DFT results

Q: What does r2SCAN meta-GGA give for Li12Zn3Al3Sn2 in R3m?
A: The solar absorption efficiency of a flat surface is 42 %, the plasmonic FOM (−Re ε/Im ε) at 800 nm is 1.09, the reflectance at 800 nm is 70 %, the visible light transmission (VLT) at 10 nm film thickness is 48 %, the polarization contrast in reflectance at 800 nm is 4 points and the ω_p,mid/ω_p,max (principal values) is 1.

Task: estimate the r2SCAN meta-GGA result for NbRuB3 in Cmcm.
Answer: solar absorption efficiency of a flat surface 41 %, plasmonic FOM (−Re ε/Im ε) at 450 nm 0.00, reflectance at 450 nm 54 % and polarization contrast in reflectance at 450 nm 9 points

Q: What does r2SCAN meta-GGA give for YCu2Al in Fm-3m?
A: The solar absorption efficiency of a flat surface is 45 %, the plasmonic FOM (−Re ε/Im ε) at 555 nm is 0.00, the reflectance at 555 nm is 44 %, the visible light transmission (VLT) at 10 nm film thickness is 31 %, the polarization contrast in reflectance at 555 nm is 0 points and the ω_p,mid/ω_p,max (principal values) is 1.

Task: estimate the r2SCAN+rVV10 result for BiThSe in P4/nmm.
Answer: solar absorption efficiency of a flat surface 49 %, plasmonic FOM (−Re ε/Im ε) at 633 nm 0.00 and reflectance at 633 nm 38 %

Task: estimate the r2SCAN+rVV10 result for ThCr2Si2-type YIr2Si2.
Answer: solar absorption efficiency of a flat surface 47 %, ω_p,mid/ω_p,max (principal values) 0.70 and ⟨σ_abs⟩/V over the 400–700 nm band for a small sphere in H₂O 17.8 μm² per μm³

Task: estimate the r2SCAN+rVV10 result for Mg2Cu in Pnma.
Answer: solar absorption efficiency of a flat surface 17 %, plasmonic FOM (−Re ε/Im ε) at 633 nm 1.56, reflectance at 633 nm 81 %, visible light transmission (VLT) at 10 nm film thickness 24 %, polarization contrast in reflectance at 633 nm 9 points and mean interband contribution to Im ε between 800 and 2500 nm 49.6

Task: estimate the r2SCAN meta-GGA result for Zr5Te4 in I4/m.
Answer: solar absorption efficiency of a flat surface 50 %, plasmonic FOM (−Re ε/Im ε) at 633 nm 0.07, reflectance at 633 nm 48 %, visible light transmission (VLT) at 10 nm film thickness 41 %, polarization contrast in reflectance at 633 nm 11 points and ω_p,mid/ω_p,max (principal values) 1

Task: estimate the r2SCAN meta-GGA result for BaAu2Ga2 in I4/mmm.
Answer: solar absorption efficiency of a flat surface 36 %, plasmonic FOM (−Re ε/Im ε) at 633 nm 0.28, reflectance at 633 nm 64 %, visible light transmission (VLT) at 10 nm film thickness 24 %, polarization contrast in reflectance at 633 nm 9 points and ω_p,mid/ω_p,max (principal values) 1

Q: What does r2SCAN meta-GGA give for Li2Tl2In in I4/mmm?
A: The solar absorption efficiency of a flat surface is 22 %, the plasmonic FOM (−Re ε/Im ε) at 250 nm is 1.62, the reflectance at 250 nm is 64 % and the visible light transmission (VLT) at 10 nm film thickness is 14 %.

Q: What does r2SCAN meta-GGA give for MgPd2In2 in P-3m1?
A: The solar absorption efficiency of a flat surface is 35 %, the plasmonic FOM (−Re ε/Im ε) at 633 nm is 0.32, the reflectance at 633 nm is 42 % and the visible light transmission (VLT) at 10 nm film thickness is 43 %.

Q: What does r2SCAN meta-GGA give for BaAl2Si2 in I4/mmm?
A: The solar absorption efficiency of a flat surface is 57 %, the plasmonic FOM (−Re ε/Im ε) at 532 nm is 0.00, the reflectance at 532 nm is 47 %, the visible light transmission (VLT) at 10 nm film thickness is 25 % and the polarization contrast in reflectance at 532 nm is 2 points.

Task: estimate the r2SCAN+rVV10 result for Zr3N2S in P63/mmc.
Answer: solar absorption efficiency of a flat surface 31 %, plasmonic FOM (−Re ε/Im ε) at 633 nm 0.64, reflectance at 633 nm 73 %, visible light transmission (VLT) at 10 nm film thickness 23 % and polarization contrast in reflectance at 633 nm 11 points